Calculated properties

crystal  case  theory  remark  result
β-Si3N4(0001) with surface group densities of 6.0 nm⁻² for OH and 6.0 nm⁻² for NH  etch step (*N)2(*NH)SiF + HF(g) → (*N)2SiF2···*NH2 (HF adding across the Si-N back bond (to *NH)), 1.50 nm² cell  HSE06-D3(BJ)//r²SCAN+rVV10 with a ωB97M-V cluster correction  not checked against measurements; the surface is metastable, as it has a lower form  adsorption energy ΔE_ads of the unreacted species (more negative = more strongly bound) -0.38 eV; product energy minus the sum of the isolated reactant energies 0.38 eV
a-SiO2 (4.1 OH/nm²)  reaction [C2H3O2]* + HfCp2Cl2 → Cl* + [C2H3O2]Hf(C5H5)2Cl (HfCp2Cl2 = dichlorobis(cyclopentadienyl)hafnium) at a full inhibitor layer of acetic acid (bound by AcOH + OH* → C2H3O2* + H2O; 3.4 per nm²), less one molecule per cell,, 1.45 nm² cell  r²SCAN+rVV10  not checked against measurements; one patch of a glass that a learned potential made; the slab has a lower form  saddle-point energy relative to the isolated reactants 1.48 eV; ΔE‡ (from the adsorbed state) 2.43 eV; ΔE, separated reactants → adsorbed products -0.19 eV; overall reaction energy, separated reactants to separated products 0.44 eV
non-crystalline InGaZnO4  O atom (bonded to 2 In, 1 Ga and 1 Zn; 3.25 Å from the defect) at interstitial H (charge -1; as a hydroxyl; nearest metals Zn at 2.3 Å, Ga at 2.3 Å, Ga at 2.5 Å, Ga at 2.6 Å and Zn at 2.9 Å)  HSE06 on r²SCAN geometries  such values missed their lab check; a learned potential made the glass; it may ionize in a larger cell; metals trap two of the electrons, and in HSE06 such forms are almost never as stable as charge +1  ¹⁷O C_Q 2.01 MHz
cleavage of Al(CH3)2Cl* into Al(CH3)Cl* and CH3* on γ-TiAl(110) terminated by Al  -  r²SCAN+rVV10//rev-vdW-DF2  the same calculation in rev-vdW-DF2 missed its lab check; the slab's lower magnetic state isn't used  forward activation barrier from the adsorbed reactant 0.11 eV; transition-state energy referenced to the vapour-phase reactant -1.37 eV
SiF2CH3* dissociation to SiFCH3* + F* at the (110) surface of molybdenum  -  optB88-vdW//rev-vdW-DF2  not checked against measurements  reaction energy at infinite separation of the adsorbed species 0.26 eV
tetragonal ZrO2 in P42/nmc with La at 6.25% and Ti at 3.12% of the cation sites and O vacancies at 1.56% of the O sites for charge neutrality  stress-free, one quasi-random Zr29La2TiO63 cell  r²SCAN+rVV10  -  effective coordination of La atoms 7.8; mean bond distance of La to its bonded neighbours 2.430 Å; effective coordination of Zr atoms 6.6; mean bond distance of Zr to its bonded neighbours 2.152 Å; effective coordination of Ti atoms 4.3; mean bond distance of Ti to its bonded neighbours 1.881 Å
free pair of neutral selenium and lanthanum atoms  lowest electronic state found  scalar-relativistic r²SCAN  -  energy of the highest occupied orbital at an internuclear distance of 0.3 Å -3.04 eV; energy of the highest occupied orbital at an internuclear distance of 0.35 Å -2.38 eV; energy of the highest occupied orbital at an internuclear distance of 0.4 Å -2.26 eV; energy of the highest occupied orbital at an internuclear distance of 0.45 Å -2.42 eV; energy of the highest occupied orbital at an internuclear distance of 0.5 Å -3.96 eV; energy of the highest occupied orbital at an internuclear distance of 0.6 Å -3.23 eV
free-standing (-101) slab of monoclinic (P21/c) HfO2 with 8 cation layers  at +1.5% biaxial strain, bare  one-shot HSE06 on r²SCAN+rVV10 orbitals and geometries  this method missed its lab check; the k-mesh can miss a band edge  E_vac − E_VBM(bulk) averaged over both surfaces 7.37 eV
the aqueous equilibrium [CrCl(H2O)5]²⁺ + Cl⁻ ⇌ [CrCl2(H2O)4]⁺ + H2O  -  LC-ωPBE-D3(BJ)/SMD//B3LYP-D4 with no outer waters  the same calculation in ωB97M-V/SMD missed its lab check; the method's mean absolute error on like measurements is 8.8 log units  log10 of the association constant at 25 °C 10.8
fluorinated β-Ga2O3 (010) surface with an F coverage of 11.6 nm⁻²  ligand transfer F* + BBr3 → Br* + BFBr2, which hands Br to a top Ga atom (originally bonded to 3 F and 2 O), 1.37 nm² cell  rev-vdW-DF2//r²SCAN+rVV10  not checked against measurements; the surface is metastable, as it has a lower form  adsorption energy E_ads prior to reaction, with negative values for exothermic adsorption -1.51 eV; energy of reaction from isolated reactants to desorbed products, with the surface in its most stable structure found -1.23 eV
Si  N(Si)–H(i), charge 0, C3v symmetry, local vibrational mode: the highest of 3, mainly a stretch of Si-H  r²SCAN  -  harmonic vibrational wavenumber 2262 cm-1; harmonic mode frequency ω (64-site supercell, Brillouin zone sampled at one point) 2242 cm-1; wavenumber ν̃ in the harmonic approximation for ²H on the defect's H site 1624 cm-1; harmonic frequency with one ²⁸Si atom 1.47 Å from the defect's H replaced by ³⁰Si 2260 cm-1
free-standing (010) slab of monoclinic (P21/c) ZrO2 with 6 cation layers  with 1 × (O added as a peroxide) on each face per 27 Å² cell  PBEsol on r²SCAN+rVV10 geometries  not checked against measurements  specific surface energy (mean of both faces, relative to the crystal and free O2 at 0 K) 1.2 J/m2; energy with respect to the bulk monoclinic (P21/c) phase and isolated O2 at 0 K 332.1 meV per cation; E_ads per O bound as peroxide (vs. bare film + O2, negative if favorable) -0.234 eV; absolute vacuum-level difference between the two surfaces 0.00 eV
Nb-for-Ta substitution at a (11-20)-plane 180° domain wall in the R3c phase of LiTaO3  the Y wall, charge 0, defect at (0.5, 0.5, 0.5) of the non-polar parent's rhombohedral cell, one defect per 81 Å² of wall  r²SCAN on r²SCAN+rVV10 geometries  not checked against measurements  defect-to-DW binding energy (positive means attraction) -0.007 eV; abs(E_domain 1 − E_domain 2) of the defect 0.001 eV
amorphous In-Ga-Zn-O (In:Ga:Zn = 3:1:2)  O atom (bonded to 1 In, 1 Ga and 1 Zn; 2.02 Å from the defect) at an O vacancy (charge +2; the missing O was bonded to 1 In, 1 Ga and 2 Zn; nearest metals Zn at 2.0 Å, Zn at 2.3 Å, In at 2.6 Å, Ga at 2.6 Å and In at 3.3 Å)  HSE06 on r²SCAN geometries  such values missed their lab check; a learned potential made the glass  ¹⁷O C_Q 5.46 MHz
HF + Si(OH)3(OHf(OH)3) → SiF(OH)3 + Hf(OH)4 (in water)  undissociated molecules at 1 mol/L in pure water, no explicit solvent  r²SCAN-D4/SMD//B3LYP-D4  checked against only a few measurements; the continuum hydrates HF too weakly  ΔG of reaction (25 °C) -23.0 kJ/mol
gas-phase dissociative electron attachment e⁻ + HfCpMe3 → HfCpMe2 + CH3⁻  -  B2GP-PLYP-D3(BJ)//ωB97X-D3(BJ)  not checked against measurements  reaction threshold energy from thermochemistry at 0 K 3.41 eV
non-crystalline SiCN hydrogenated to 39 at.% H (cell formula Si36N22C28H54)  reaction Si-H + HCl → Si-Cl + H2 of one molecule with one Si-H bond, at the bond with the lowest transition state found  rev-vdW-DF2 on r²SCAN+rVV10 geometries  barely checked against measurements; the glass is a bond-switching model; probably about 0.2 eV too low, to judge by coupled cluster on molecules  Ea (from the molecule's lowest state next to the bond) 0.15 eV
thermal ALD of Rh on Rh(111) from Rh(EtCp)(cod), then O3, then H2  doses: 10 Pa for 2 s then 100 Pa for 10 s then 100 Pa for 10 s, with 5 s purges, cod: 1,5-cyclooctadiene  a mean-field microkinetic model on rev-vdW-DF2 (worse than guessing on published processes)  this model missed its lab check; the model has no sink for the precursor's carbon, so any that stays limits growth; the precursor may go on decomposing, so the real window may end far lower; the film may be impure  ALD window start temperature (temperature scan 50 to 400 °C) 150 °C
gas-phase dissociative electron attachment e⁻ + FeCpH(CO)2 → FeCp(CO)2⁻ + H  -  PBE0-D3(BJ)//ωB97X-D3(BJ)  not checked against measurements; the double hybrid and the other functionals disagree  reaction threshold energy from thermochemistry at 0 K 1.35 eV
GaN  Fe(Ga)–H(i), charge 0, spin 2, about Cs symmetry, nucleus: Ga with 4 N at 1.92 to 1.96 Å, 3.25 Å from the atom with the most spin, mean of 2 alike  DD-PBE0 on HSE06 geometries  -  nuclear quadrupole coupling constant (NQCC) of gallium-69 -5.24 MHz; spin density integrated over the atom's Voronoi cell 0.011 electrons
B2 RuAl  Ga(Ru) center  r²SCAN  not checked against measurements  isotropic elastic dipole (positive for lattice expansion) 3.8 eV
Pt(CH3)2_ads on platinum (111)  -  rev-vdW-DF2  this method missed its lab check  ΔEf (vs. Pt(s), CH4(g), H2(g)) 1.35 eV
adsorbate-free Ru(0001) surface  ordered monolayer of the alkyne C6H10 (R-C≡CH → RCC* + ½ H2, R = butyl), 5.29 molecules per nm², 1 per cell  optB88-vdW on rev-vdW-DF2 geometries  this kind of calculation missed its lab check; such changes were mostly too negative; noisy by about 0.05 eV  work function shift ΔΦ on coating -1.50 eV
elementary step SiFCH3* + * → SiCH3* + F* on CoSi2(111) with Si termination  -  rev-vdW-DF2  -  transition-state Si–F bond length for the bond being broken 2.37 Å; magnitude of the imaginary frequency at the transition state in the rigid-slab approximation 124 cm-1; total net Bader charge of the adsorbed species in the TS geometry -0.34 e; ΔE_ZPE‡ for the forward reaction -0.03 eV